Task: estimate the PBE0-D3(BJ) result for gaseous GaCl2(SH).
Answer: Ga-Cl bond length (central atom to ligand) 2.117 Å, Ga-S bond length (central atom to ligand) 2.164 Å, IAO atomic charge at the Ga center 0.74 e and Bader charge of the central Ga atom 1.50 e

Task: estimate the ωB97X-D3(BJ) result for gaseous GaCl2(NMe2)⁻ (doublet, anion of: dichloro(dimethylamido)gallium).
Answer: Ga–Cl distance (center to ligand) 2.277 Å, R_Ga–N 1.905 Å, θ(Cl–Ga–Cl) 109 degrees and Cl-Ga-N bond angle 105 degrees

Q: What does ωB97X-D3(BJ) give for gaseous GaCl(OH)2 (name: chlorodihydroxogallium)?
A: The R_Ga–Cl is 2.133 Å, the Ga–O distance (center to ligand) is 1.766 Å, the Cl-Ga-O bond angle is 120 degrees and the θ(O–Ga–O) is 119 degrees.

Task: estimate the ωB97X-D3(BJ) result for the exchange reaction GaF<sub>3</sub>(g) + Al(CH<sub>3</sub>)<sub>2</sub>Cl(g) → GaClF<sub>2</sub>(g) + Al(CH<sub>3</sub>)<sub>2</sub>F(g).
Answer: new Ga–Cl bond length in the first product 2.09 Å, BO_Mayer(Ga–Cl) of the new bond in product 1 1.22, Hirshfeld stockholder charge on the first product's gallium atom 0.72 e, new Al–F bond length in the second product 1.67 Å, MBO(Al–F) for the new bond in the second product 1.06 and q<sub>Hirshfeld</sub>(Al) in product 2 0.65 e

Task: estimate the ωB97X-D3(BJ) result for gaseous GaCl2(PH3) (name: dichloro(phosphine)gallium).
Answer: Ga–Cl distance (center to ligand) 2.194 Å, R_Ga–P 2.519 Å, θ(Cl–Ga–Cl) 114 degrees, smallest Cl–Ga–P valence angle 93 degrees and largest angle subtended at Ga by Cl and P 94 degrees